When the Ta-Ga compound Ta₂Ga in P6₃/mmc is calculated with SCAN, the density of states within about 0.2 eV of the Fermi energy is 0.680 states/eV per atom.
When Ca₃SnTi₂O₉ (calcium tin titanium oxide) in Cmmm is calculated with GGA-PBEsol, the hole eff. mass (directional harmonic avg.) is 1.201 m_e.